YIn2Al2N5 (space group No. 8) by mBJ => calculated Eg 2.2 eV